Calculated properties

Calculations on a Zn atom (neighbours O at 1.90, 1.97 and 1.99 Å; H at 1.70 Å; nearest metal Zn at 2.85 Å; 1.7 Å from the defect) at interstitial H (charge 0; as H on metal; nearest metals Zn at 1.6 Å, Zn at 1.7 Å, Zn at 2.8 Å, In at 2.9 Å and Zn at 3.4 Å) in amorphous InZnO_x (In/Zn = 1/3) with LAK on r2SCAN geometries (remark: a learned potential made the glass; the structure isn't a minimum in HSE06; this form is never the stable one in HSE06) yield a s-orbital spin population in the atom's PAW sphere of -0.004 electrons, a n_p↑ − n_p↓ within the atomic PAW sphere of 0.010 electrons and a l = 2 spin population in the atom's PAW augmentation sphere of 0.032 electrons.
With HSE06 on r2SCAN geometries, we obtain for an In atom (neighbours O at 2.03, 2.05, 2.17, 2.21, 2.31 and 2.47 Å; nearest metal In at 3.07 Å; 4.82 Å from the defect) at an O vacancy (charge +1; the missing O was bonded to 2 In, 1 Ga and 1 Zn; nearest metals Ga at 2.0 Å, Zn at 2.5 Å, In at 2.7 Å, In at 3.1 Å and In at 3.6 Å) in amorphous indium gallium zinc oxide with an atomic ratio of In:Ga:Zn = 3:2:1 (remark: a learned potential made the glass; it may ionize in a larger cell; this form is never the stable one in HSE06) a s-orbital spin population in the atom's PAW sphere of 0.006 electrons, a n_p↑ − n_p↓ within the atomic PAW sphere of 0.002 electrons and a l = 2 spin population in the atom's PAW augmentation sphere of 0.000 electrons.
Calculations on an H atom (neighbours In at 1.88 Å (which has 5 O), In at 1.93 Å (5 O); nearest O at 2.80 and 2.83 Å) at an O vacancy holding one H (charge 0; as H on metal; the missing O was bonded to 2 In and 1 Ga; nearest metals In at 1.9 Å, In at 2.0 Å, Ga at 2.7 Å, In at 3.4 Å and In at 3.6 Å) in amorphous In-Ga oxide (In:Ga = 2:1) with HSE06 on r2SCAN geometries (remark: a learned potential made the glass; it may ionize in a larger cell; this form is never the stable one in HSE06) yield a s-orbital spin population in the atom's PAW sphere of 0.005 electrons.
Calculations on an In atom (neighbours O at 2.09, 2.12, 2.13, 2.16 and 2.26 Å; nearest metal In at 3.16 Å; 4.21 Å from the defect) at an O vacancy (charge +1; the missing O was bonded to 2 Ga and 1 Zn; nearest metals Ga at 1.8 Å, Ga at 1.8 Å, Zn at 2.2 Å, Ga at 3.2 Å and In at 3.4 Å) in InGaZnO₄ in a low-density amorphous state at 5.24 g/cm³ with LAK on r2SCAN geometries (remark: a learned potential made the glass; this form is never the stable one in HSE06) yield a s-orbital spin population in the atom's PAW sphere of 0.003 electrons, a n_p↑ − n_p↓ within the atomic PAW sphere of 0.003 electrons and a l = 2 spin population in the atom's PAW augmentation sphere of 0.001 electrons.
With HSE06 on r2SCAN geometries, we obtain for an O atom (neighbours Ga at 1.86 Å (which has 3 O), Ga at 1.97 Å (5 O), In at 2.13 Å (5 O); 2.78 Å from the defect) at an O vacancy (charge +1; the missing O was bonded to 2 Ga and 1 Zn; nearest metals Zn at 1.8 Å, Ga at 1.8 Å, Ga at 2.9 Å, Ga at 3.2 Å and Ga at 3.2 Å) in amorphous indium gallium zinc oxide with an atomic ratio of In:Ga:Zn = 1:2:1 (remark: a learned potential made the glass; this form is never the stable one in HSE06) a s-orbital spin population in the atom's PAW sphere of 0.004 electrons and a n_p↑ − n_p↓ within the atomic PAW sphere of 0.039 electrons.
With r2SCAN meta-GGA, we obtain for a Zn atom (neighbours O at 1.92, 1.96 and 1.97 Å; H at 1.68 and 1.78 Å; nearest metal Ga at 3.10 Å; 1.68 Å from the defect) at an O vacancy holding two H (charge +1; as two H on metals; the missing O was bonded to 2 Ga and 1 Zn; nearest metals Ga at 2.0 Å, Zn at 2.0 Å, Ga at 2.4 Å, Zn at 3.1 Å and Ga at 3.2 Å) in amorphous GaZnO_x (Ga/Zn = 1/1) (remark: a learned potential made the glass; the structure isn't a minimum in HSE06; this form is never the stable one in HSE06) a s-orbital spin population in the atom's PAW sphere of -0.008 electrons, a n_p↑ − n_p↓ within the atomic PAW sphere of 0.000 electrons and a l = 2 spin population in the atom's PAW augmentation sphere of 0.052 electrons.
With HSE06 on r2SCAN geometries, we obtain for an In atom (neighbours O at 2.13, 2.29, 2.31 and 2.32 Å; nearest metal Ga at 3.14 Å; 1.23 Å from the defect) with the most spin in its sphere at an O vacancy (charge +1; the missing O was bonded to 1 In and 2 Ga; nearest metals In at 1.2 Å, Ga at 2.6 Å, Ga at 3.1 Å, Ga at 3.3 Å and Zn at 3.4 Å) in amorphous indium gallium zinc oxide with an atomic ratio of In:Ga:Zn = 1:4:1 (remark: a learned potential made the glass; this form is never the stable one in HSE06) a s-orbital spin population in the atom's PAW sphere of 0.300 electrons, a n_p↑ − n_p↓ within the atomic PAW sphere of 0.079 electrons and a l = 2 spin population in the atom's PAW augmentation sphere of -0.001 electrons.
With r2SCAN meta-GGA, we obtain for a Ga atom (neighbours O at 1.83, 1.83, 1.86 and 1.89 Å; nearest metal Zn at 2.74 Å; 4.77 Å from the defect) at an O vacancy (charge +1; the missing O was bonded to 2 Ga and 1 Zn; nearest metals Ga at 1.7 Å, Zn at 2.6 Å, Zn at 3.1 Å, Ga at 3.2 Å and Zn at 3.5 Å) in amorphous In-Ga-Zn oxide (In:Ga:Zn = 1:3:6) (remark: a learned potential made the glass; this form is never the stable one in HSE06) a s-orbital spin population in the atom's PAW sphere of 0.005 electrons, a n_p↑ − n_p↓ within the atomic PAW sphere of 0.003 electrons and a l = 2 spin population in the atom's PAW augmentation sphere of 0.001 electrons.
With HSE06 on r2SCAN geometries, we obtain for an O atom (neighbours Ga at 1.81 Å (which has 4 O), Zn at 1.91 Å (3 O), Zn at 1.95 Å (4 O); 5.72 Å from the defect) at an O vacancy holding one H (charge 0; as H on metal; the missing O was bonded to 4 Zn; nearest metals Zn at 1.8 Å, Zn at 1.8 Å, Zn at 2.2 Å, Zn at 2.7 Å and Zn at 3.3 Å) in amorphous GaZnO_x (Ga/Zn = 1/5) (remark: a learned potential made the glass; it may ionize in a larger cell; this form is never the stable one in HSE06) a s-orbital spin population in the atom's PAW sphere of 0.002 electrons and a n_p↑ − n_p↓ within the atomic PAW sphere of 0.035 electrons.
Calculations on an O atom (neighbours Zn at 1.93 Å (which has 4 O), Zn at 1.97 Å (4 O), Ga at 1.99 Å (3 O), Zn at 2.28 Å (5 O); 2.59 Å from the defect) at an O vacancy (charge +1; the missing O was bonded to 1 Ga and 2 Zn; nearest metals Ga at 1.7 Å, Zn at 2.0 Å, Zn at 2.3 Å, Ga at 3.2 Å and Ga at 3.5 Å) in amorphous GaZnO_x (Ga/Zn = 1/2) with HSE06 on r2SCAN geometries (remark: a learned potential made the glass; this form is never the stable one in HSE06) yield a s-orbital spin population in the atom's PAW sphere of 0.007 electrons and a n_p↑ − n_p↓ within the atomic PAW sphere of 0.060 electrons.
With r2SCAN meta-GGA, we obtain for a Ga atom (neighbours O at 1.88, 1.93, 1.93, 1.97 and 2.10 Å; nearest metal In at 3.11 Å; 7.08 Å from the defect) at an O vacancy holding one H (charge 0; as H on metal; the missing O was bonded to 3 Ga; nearest metals Ga at 1.8 Å, Ga at 1.8 Å, Ga at 2.4 Å, Ga at 3.4 Å and Ga at 3.5 Å) in amorphous InGaO_x (In/Ga = 1/5) (remark: a learned potential made the glass; this form is never the stable one in HSE06) a s-orbital spin population in the atom's PAW sphere of 0.002 electrons, a n_p↑ − n_p↓ within the atomic PAW sphere of 0.001 electrons and a l = 2 spin population in the atom's PAW augmentation sphere of 0.001 electrons.
With LAK on r2SCAN geometries, we obtain for a Zn atom (neighbours O at 1.92, 1.93 and 1.96 Å; H at 1.70 Å; nearest metal Zn at 2.79 Å; 1.7 Å from the defect) at an O vacancy holding two H (charge +1; as two H on metals; the missing O was bonded to 1 Ga and 2 Zn; nearest metals Ga at 1.9 Å, Zn at 2.0 Å, Zn at 2.2 Å, Zn at 3.2 Å and Ga at 3.3 Å) in amorphous indium gallium zinc oxide with an atomic ratio of In:Ga:Zn = 1:1:2 (remark: a learned potential made the glass; the structure isn't a minimum in HSE06; this form is never the stable one in HSE06) a s-orbital spin population in the atom's PAW sphere of -0.001 electrons, a n_p↑ − n_p↓ within the atomic PAW sphere of 0.026 electrons and a l = 2 spin population in the atom's PAW augmentation sphere of 0.056 electrons.
Calculations on an In atom (neighbours O at 2.05, 2.08, 2.14 and 2.28 Å; nearest metal Ga at 2.87 Å; 5.02 Å from the defect) at an O vacancy holding one H (charge 0; as H on metal; the missing O was bonded to 2 Ga and 1 Zn; nearest metals Ga at 1.9 Å, Zn at 1.9 Å, Ga at 2.5 Å, Ga at 3.2 Å and In at 3.4 Å) in amorphous indium gallium zinc oxide with an atomic ratio of In:Ga:Zn = 1:3:2 with LAK on r2SCAN geometries (remark: a learned potential made the glass; this form is never the stable one in HSE06) yield a s-orbital spin population in the atom's PAW sphere of 0.066 electrons, a n_p↑ − n_p↓ within the atomic PAW sphere of 0.045 electrons and a l = 2 spin population in the atom's PAW augmentation sphere of 0.014 electrons.
With LAK on r2SCAN geometries, we obtain for a Ga atom (neighbours O at 1.85, 1.87 and 1.89 Å; nearest metal Zn at 2.89 Å; 1.78 Å from the defect) with the most spin in its sphere at an O vacancy holding one H (charge 0; as H on metal; the missing O was bonded to 3 In and 1 Ga; nearest metals Zn at 1.7 Å, Ga at 1.8 Å, In at 2.5 Å, Zn at 2.9 Å and Zn at 3.5 Å) in amorphous In-Ga-Zn oxide (In:Ga:Zn = 3:1:2) (remark: a learned potential made the glass; this form is never the stable one in HSE06) a s-orbital spin population in the atom's PAW sphere of 0.082 electrons, a n_p↑ − n_p↓ within the atomic PAW sphere of 0.092 electrons and a l = 2 spin population in the atom's PAW augmentation sphere of 0.010 electrons.
Calculations on a Ga atom (neighbours O at 1.81, 1.84 and 1.86 Å; nearest metal Ga at 2.84 Å; 1.74 Å from the defect) with the most spin in its sphere at an O vacancy holding one H (charge 0; as H on metal; the missing O was bonded to 3 Ga; nearest metals Ga at 1.6 Å, Ga at 1.7 Å, Ga at 1.9 Å, Zn at 3.2 Å and Ga at 3.3 Å) in amorphous GaZnO_x (Ga/Zn = 5/1) with HSE06 on r2SCAN geometries (remark: a learned potential made the glass; this form is never the stable one in HSE06) yield a s-orbital spin population in the atom's PAW sphere of 0.087 electrons, a n_p↑ − n_p↓ within the atomic PAW sphere of 0.098 electrons and a l = 2 spin population in the atom's PAW augmentation sphere of 0.012 electrons.
Calculations on a Ga atom (neighbours O at 1.82, 1.88, 1.89 and 1.92 Å; nearest metal Ga at 3.15 Å; 4.19 Å from the defect) at an O vacancy (charge +1; the missing O was bonded to 3 Ga; nearest metals Ga at 1.8 Å, Ga at 1.8 Å, Ga at 2.8 Å, Ga at 3.1 Å and Ga at 3.6 Å) in amorphous Ga2O3 with HSE06 on r2SCAN geometries (remark: a learned potential made the glass; this form is never the stable one in HSE06) yield a s-orbital spin population in the atom's PAW sphere of 0.003 electrons, a n_p↑ − n_p↓ within the atomic PAW sphere of 0.004 electrons and a l = 2 spin population in the atom's PAW augmentation sphere of 0.001 electrons.
Calculations on a Zn atom (neighbours O at 1.95, 1.98, 2.04 and 2.09 Å; nearest metal Zn at 2.92 Å; 3.44 Å from the defect) at an O vacancy holding one H (charge 0; as H on metal; the missing O was bonded to 1 In, 1 Ga and 1 Zn; nearest metals Ga at 1.8 Å, Zn at 1.9 Å, In at 2.7 Å, Zn at 3.0 Å and Zn at 3.3 Å) in amorphous indium gallium zinc oxide with an atomic ratio of In:Ga:Zn = 2:1:2 with LAK on r2SCAN geometries (remark: a learned potential made the glass; it may ionize in a larger cell; this form is never the stable one in HSE06) yield a s-orbital spin population in the atom's PAW sphere of 0.004 electrons, a n_p↑ − n_p↓ within the atomic PAW sphere of 0.002 electrons and a l = 2 spin population in the atom's PAW augmentation sphere of 0.003 electrons.
With HSE06 on r2SCAN geometries, we obtain for a Zn atom (neighbours O at 1.97, 2.00 and 2.07 Å; nearest metal Zn at 2.86 Å; 1.85 Å from the defect) at an O vacancy (charge +1; the missing O was bonded to 4 Zn; nearest metals Zn at 1.8 Å, Zn at 1.8 Å, Zn at 1.9 Å, Zn at 2.1 Å and Ga at 3.4 Å) in amorphous indium gallium zinc oxide with an atomic ratio of In:Ga:Zn = 5:1:6 (remark: a learned potential made the glass; it may ionize in a larger cell; this form is never the stable one in HSE06) a s-orbital spin population in the atom's PAW sphere of 0.023 electrons, a n_p↑ − n_p↓ within the atomic PAW sphere of 0.020 electrons and a l = 2 spin population in the atom's PAW augmentation sphere of 0.012 electrons.
Calculations on an In atom (neighbours O at 2.07, 2.09, 2.18, 2.21 and 2.28 Å; nearest metal Zn at 3.08 Å; 5.03 Å from the defect) at an O vacancy (charge +1; the missing O was bonded to 3 In and 2 Zn; nearest metals Zn at 1.8 Å, In at 2.2 Å, In at 2.4 Å, Zn at 2.5 Å and In at 2.7 Å) in amorphous InZnO_x (In/Zn = 1/2) with LAK on r2SCAN geometries (remark: a learned potential made the glass; it may ionize in a larger cell; this form is never the stable one in HSE06) yield a s-orbital spin population in the atom's PAW sphere of 0.001 electrons, a n_p↑ − n_p↓ within the atomic PAW sphere of 0.000 electrons and a l = 2 spin population in the atom's PAW augmentation sphere of 0.000 electrons.
With HSE06 on r2SCAN geometries, we obtain for an In atom (neighbours O at 2.05, 2.06, 2.06 and 2.32 Å; H at 2.35 Å; nearest metal Ga at 3.15 Å; 2.35 Å from the defect) at an O vacancy holding one H (charge 0; as H on metal; the missing O was bonded to 3 In and 1 Ga; nearest metals In at 2.1 Å, In at 2.4 Å, Ga at 2.6 Å, In at 3.0 Å and In at 3.0 Å) in amorphous indium gallium zinc oxide with an atomic ratio of In:Ga:Zn = 4:1:1 (remark: a learned potential made the glass; this form is never the stable one in HSE06) a s-orbital spin population in the atom's PAW sphere of 0.014 electrons, a n_p↑ − n_p↓ within the atomic PAW sphere of 0.029 electrons and a l = 2 spin population in the atom's PAW augmentation sphere of 0.014 electrons.
Calculations on an H atom (neighbours Zn at 1.72 Å (which has 4 O), Zn at 1.87 Å (4 O); nearest O at 2.23 and 2.31 Å) with the most spin in its sphere at interstitial H (charge 0; as H on metal; nearest metals Zn at 1.7 Å, Zn at 1.9 Å, Zn at 2.5 Å, Zn at 3.1 Å and Zn at 3.1 Å) in amorphous InZnO_x (In/Zn = 1/1) with LAK on r2SCAN geometries (remark: a learned potential made the glass; the structure isn't a minimum in HSE06; this form is never the stable one in HSE06) yield a s-orbital spin population in the atom's PAW sphere of 0.206 electrons.
With LAK on r2SCAN geometries, we obtain for an In atom (neighbours O at 2.11, 2.13, 2.15, 2.28, 2.29 and 2.48 Å; H at 2.03 Å; nearest metal Zn at 2.87 Å; 2.03 Å from the defect) at an O vacancy holding one H (charge 0; as H on metal; the missing O was bonded to 3 In and 1 Zn; nearest metals In at 1.8 Å, Zn at 2.1 Å, In at 2.2 Å, In at 2.4 Å and Ga at 3.3 Å) in amorphous indium gallium zinc oxide with an atomic ratio of In:Ga:Zn = 2:1:1 (remark: a learned potential made the glass; it may ionize in a larger cell; this form is never the stable one in HSE06) a s-orbital spin population in the atom's PAW sphere of 0.002 electrons, a n_p↑ − n_p↓ within the atomic PAW sphere of 0.006 electrons and a l = 2 spin population in the atom's PAW augmentation sphere of 0.003 electrons.
Calculations on a Ga atom (neighbours O at 1.83, 1.91, 1.92, 1.99 and 2.16 Å; nearest metal Ga at 2.84 Å; 4.91 Å from the defect) at an O vacancy (charge +1; the missing O was bonded to 2 Ga and 1 Zn; nearest metals Ga at 1.4 Å, Ga at 1.8 Å, Zn at 2.6 Å, Ga at 3.5 Å and Zn at 3.6 Å) in amorphous Ga-Zn oxide (Ga:Zn = 2:1) with HSE06 on r2SCAN geometries (remark: a learned potential made the glass; this form is never the stable one in HSE06) yield a s-orbital spin population in the atom's PAW sphere of 0.001 electrons, a n_p↑ − n_p↓ within the atomic PAW sphere of 0.001 electrons and a l = 2 spin population in the atom's PAW augmentation sphere of 0.001 electrons.